- BaTiV2O8 (I-4m2): DFT (LDA) (remark: doubtful) hole mass (harmonic mean over directions) 1.470 m_e
- In4YAl3N8 (Cm): DFT-PBE (remark: doubtful) hole mass (harmonic mean over directions) 0.492 m_e
- NaRb3H4 (Pmmm), -0.5% uniaxial strain along [010]: DFT (LDA) hole mass (harmonic mean over directions) 0.631 m_e
- Ga3AlO6 (Cm): GLLB-SC (remark: doubtful) hole mass (harmonic mean over directions) 3.760 m_e
- K2SeBr6 (Fm-3m), [111] axis strained uniaxially by -2%: DFT (r2SCAN) (remark: doubtful) hole mass (harmonic mean over directions) 1.052 m_e
- Pb2SnTiO6 (I4/m): DFT-PBE (remark: doubtful) hole mass (harmonic mean over directions) 1.046 m_e
- Zn4S3Se (P3m1), [11-20] axis strained uniaxially by +2%: GLLB-SC hole mass (harmonic mean over directions) 0.427 m_e
- BeZn3S4 (P3m1), +2% equibiaxial strain in (11-20), other strain components zero: DFT-PBEsol hole mass (harmonic mean over directions) 0.497 m_e, energy relative to the unstrained cell 7.781 meV/atom, mean in-plane stress, positive in tension 3.596 GPa
- SnCl4 (P2/c): PBE+D3(BJ) (remark: doubtful) hole mass (harmonic mean over directions) 2.005 m_e
- Na4BN2Cl (P4/mmm): DFT-PBEsol (remark: doubtful) hole mass (harmonic mean over directions) 3.394 m_e
- α-V2O5 (Pmmn), -2.4% (001) biaxial strain: DFT-PBEsol hole mass (harmonic mean over directions) 3.829 m_e, energy relative to the unstrained cell 10.83 meV/atom, mean in-plane stress, positive in tension -5.813 GPa
- ZrSiC2 (P3m1): DFT (r2SCAN) (remark: doubtful) hole mass (harmonic mean over directions) 1.182 m_e
- CdPtCl6 (R-3): DFT-PBE (remark: doubtful) hole mass (harmonic mean over directions) 1.916 m_e
- Pb2SrP2O8 (R-3m), cell parameters taken from Ba2SrP2O8: DFT-PBEsol (remark: doubtful) hole mass (harmonic mean over directions) 2.917 m_e
- LaBi2O4Cl (P4/mmm), +2.25% shear strain between [110] and [001]: PBEsol+D3(BJ) (remark: doubtful) hole mass (harmonic mean over directions) 0.979 m_e
- Pb2ZrTiO6 (Amm2), +2% uniaxial strain along [100]: PBEsol+U hole mass (harmonic mean over directions) 0.542 m_e